Task: estimate the HSE03 result for monoclinic Ga2GeSiO7 [Cm] (on the lattice of In2GeSiO7).
Answer: calculated minimum direct band gap 3.241 eV